{"formula": "monoclinic Mn3RuSc2", "sg": "C2/m, no. 12", "xc": "DFT (r2SCAN)", "V/N [A^3/atom]": 16.3}
{"formula": "hexagonal IrLa3PdRhSn3", "sg": "P-6, no. 174", "xc": "DFT (r2SCAN)", "bulk elastic modulus [GPa]": 99}
{"formula": "monoclinic CuNNi4", "sg": "C2/c, no. 15", "xc": "DFT (r2SCAN)", "DOS at the Fermi level [per eV per atom]": 0.56}
{"formula": "tetragonal Ge2IrLaNi", "sg": "I-4m2, no. 119", "xc": "DFT (r2SCAN)", "position of the reflectivity dip [nm]": 720, "reflectance R(λ_dip) [%]": 42}
{"formula": "LiAc2IrO6", "sg": "R-3", "xc": "r2SCAN shifted to the HSE06 gap", "RI at 589 nm (polarization ⊥ c)": 0.17, "refractive index along the c axis at 589 nm": 0.07}
{"formula": "OsBe4Si", "sg": "F-43m", "xc": "DFT (r2SCAN)", "absorptive part of the interband relative permittivity at 3 eV": 17, "absorptive part of the interband relative permittivity at 5 eV": 16}
{"formula": "monoclinic Br4F2NpRb2", "sg": "C2/m, no. 12", "case": "Mössbauer signal from 237Np nuclei", "xc": "DFT (r2SCAN)", "Np isomer shift relative to NpAl2 [mm/s]": -5}
{"formula": "orthorhombic CuRhSe4Sn", "sg": "Imma, no. 74", "xc": "DFT (r2SCAN)", "shear elastic modulus [GPa]": 37.8, "E-modulus [GPa]": 97.9, "transverse contraction ratio": 0.29, "ρ_calc [g/cm^3]": 6.56, "bulk modulus under hydrostatic loading [GPa]": 79.2, "universal anisotropy": 0.23}
{"formula": "monoclinic Ag2AuZn8", "sg": "C2/m, no. 12", "xc": "DFT (r2SCAN)", "bulk resistivity times mean free path along the axis where the product is largest [×10⁻¹⁶ Ω m²]": 16.7}
{"formula": "monoclinic S3TeZr2", "sg": "C2/m, no. 12", "xc": "hybrid DFT (HSE06)", "theoretical lowest direct bandgap [eV]": 0.57, "theoretical E_gap with SO coupling [eV]": 0.39, "theoretical spin-orbit-corrected direct band-gap energy [eV]": 0.52}
{"formula": "rhombohedral BiLa2Te", "sg": "R-3m, no. 166", "xc": "r2SCAN+rVV10", "second-order elastic constant C11 [GPa]": 96.2, "second-order elastic constant C12 [GPa]": 29.4, "second-order elastic constant C13 [GPa]": 45.2, "second-order elastic constant C33 [GPa]": 77.6, "second-order elastic constant C44 [GPa]": 49.0, "second-order elastic constant C14 [GPa]": 22.6}
{"formula": "monoclinic CrNa4O6Sb", "sg": "C2, no. 5", "xc": "r2SCAN+U", "formation energy [eV/atom]": -2.03}